{"compound": "Pt2MnTe6", "space_group": "No. 12", "method": "r²SCAN+rVV10", "remark": "metallic, and in good metals electrons carry most of the heat", "B/G": 2.42, "P-wave velocity VP [km/s]": 2.61, "transverse speed of sound [km/s]": 1.35, "vm [km/s]": 1.51, "Debye temperature (ΘD) [K]": 149, "κL,min [W m⁻¹ K⁻¹]": 0.33}